Computed values

[r2SCAN+rVV10] WC-type MoP(101̄1) deposited on cubic CrN(100): shortest interatomic distance across the interface = 2.09 angstrom, interface dipole potential = 0.775 eV
[r2SCAN+rVV10 with HSE06 band edges] Pca21 HfO2(210) on P-3m1 MgBe2N2(0001): valence band offset E_v(HfO₂) − E_v(MgBe₂N₂) = -2.33 eV, conduction band offset E_c(HfO₂) − E_c(MgBe₂N₂) = -1.71 eV
[r2SCAN+rVV10 with HSE06 band edges] C2/m SrBi2O4(100) on Cc Cu2SnS3(010): valence band offset E_v(SrBi₂O₄) − E_v(Cu₂SnS₃) = -1.17 eV, conduction band offset E_c(SrBi₂O₄) − E_c(Cu₂SnS₃) = 1.76 eV
[r2SCAN+rVV10 with HSE06 band edges] orthorhombic SrCaGe(001) on top of hexagonal MoTe₂(0001): valence band offset E_v(SrCaGe) − E_v(MoTe₂) = 0.824 eV, conduction band offset E_c(SrCaGe) − E_c(MoTe₂) = 0.472 eV
[r2SCAN+rVV10] rhombohedral CsICl₂(011̄2) deposited on hexagonal MoTe₂(0001): work of separation W_sep = 0.182 J/m², shortest interatomic distance across the interface = 3.57 angstrom, interface dipole potential = 0.0676 eV
[r2SCAN+rVV10] R-3c RhF3(01-12) on R-3c InBO3(10-11): work of separation W_sep = 1.34 J/m², shortest interatomic distance across the interface = 1.97 angstrom, interface dipole potential = 1.63 eV
[r2SCAN+rVV10] Al(111)/ML Bi₂Se₃ junction: energy per unit area to separate the interface into unrelaxed slabs = 0.506 J/m², interlayer distance = 2.83 angstrom, WF of the contact = 4.14 eV, sheet-induced vacuum level shift = 0.463 eV
[r2SCAN+rVV10] D03 Fe₃Al(100) deposited on cubic VN(100): shortest interatomic distance across the interface = 1.87 angstrom, CPD = 0.201 eV
[r2SCAN+rVV10] rhombohedral LiCoO₂(101̄4) deposited on zinc-blende ZnTe(110): work of separation W_sep = 0.352 J/m², shortest interatomic distance across the interface = 2.00 angstrom, interface dipole potential = -0.401 eV
[r2SCAN+rVV10] cubic TiC(100) deposited on tetragonal Ga₂AsP(100) [zincblende (110)]: shortest interatomic distance across the interface = 1.83 angstrom, interface dipole potential = 0.515 eV
[r²SCAN] Ba6Ga2O8(O2) (I4/m): first-step nickel uptake by weight of starting material = 3.5 %
[r2SCAN+rVV10] hexagonal SrAg₅(0001) deposited on cubic PbS(100) (remark: this method failed a lab check: work of separation): work of separation W_sep = 0.998 J/m²
[r2SCAN+rVV10] I41/amd ZrSiO4(100) on F-43m BAs(111)A, fit 2: work of separation W_sep = 1.35 J/m², shortest interatomic distance across the interface = 1.48 angstrom, interface dipole potential = 0.0265 eV
[r2SCAN+rVV10] C49 ZrSi₂(010) deposited on hexagonal ZnO(101̄0) (remark: this method failed a lab check: work of separation): work of separation W_sep = 2.10 J/m²
[r2SCAN+rVV10] cubic VN(100) deposited on fcc Ac(100): work of separation W_sep = 1.78 J/m², shortest interatomic distance across the interface = 2.53 angstrom, CPD = 1.18 eV
[r2SCAN+rVV10] I-42d CuBSe2(110) on Fm-3m MgO(100): work of separation W_sep = 0.307 J/m², shortest interatomic distance across the interface = 2.91 angstrom, interface dipole potential = 0.0411 eV